1. alpha-Ga2O3, interstitial Ni, charge state +2, 2 unpaired electrons, free-carrier scattering neglected, defect concentration 1 × 10²⁰ cm⁻³: r2SCAN + T-matrix and Boltzmann transport (remark: this method missed its lab check on dopants that give free carriers; the defect's scattering is probably a little low; leaves out scattering by the defect's spin or reorientation) average rate of phonon scattering by defects at 1.5 THz from bond-stiffness changes alone 3.8 ns⁻¹, average rate of phonon scattering by defects at 2 THz from bond-stiffness changes alone 13 ns⁻¹, average rate of phonon scattering by defects at 3 THz from bond-stiffness changes alone 100 ns⁻¹, average rate of phonon scattering by defects at 4 THz from bond-stiffness changes alone 150 ns⁻¹, average rate of phonon scattering by defects at 6 THz from bond-stiffness changes alone 100 ns⁻¹, average rate of phonon scattering by defects at 8 THz from bond-stiffness changes alone 190 ns⁻¹
2. wurtzite ZnO, interstitial Na, q = +1, n_def = 1 × 10²⁰ cm⁻³, no scattering by free carriers: PBEsol (partly with r2SCAN force constants) + T-matrix and Boltzmann transport (remark: the same calculation in r2SCAN missed its lab check on dopants that give free carriers; the defect's scattering is probably a little low; the longest shear waves are probably too slow) average rate of phonon scattering by defects at 0.5 THz from bond-stiffness changes alone 0.040 ns⁻¹, average rate of phonon scattering by defects at 1 THz from bond-stiffness changes alone 0.56 ns⁻¹
3. ZnInGaO4 (R3m), Cr substitutional on Ga, ordered cell, 1 × 10²⁰ defects per cm³, each with charge +1 and 2 unpaired electrons, no phonon scattering by free carriers: r2SCAN + T-matrix and Boltzmann transport (remark: this method missed its lab check on dopants that give free carriers; the defect's scattering is probably a little low; leaves out scattering by the defect's spin or reorientation; the real, disordered material conducts heat much less well) average rate of phonon scattering by defects at 0.5 THz from bond-stiffness changes alone 0.0041 ns⁻¹
4. wurtzite AlN (P63mc), interstitial Mg, neutral, 1e20 defects/cm³: r2SCAN + T-matrix and Boltzmann transport (remark: this method missed its lab check) average rate of phonon scattering by defects at 2 THz from bond-stiffness changes alone 0.93 ns⁻¹, average rate of phonon scattering by defects at 3 THz from bond-stiffness changes alone 6.7 ns⁻¹, average rate of phonon scattering by defects at 4 THz from bond-stiffness changes alone 61 ns⁻¹, average rate of phonon scattering by defects at 6 THz from bond-stiffness changes alone 200 ns⁻¹, average rate of phonon scattering by defects at 8 THz from bond-stiffness changes alone 200 ns⁻¹, average rate of phonon scattering by defects at 12 THz from bond-stiffness changes alone 230 ns⁻¹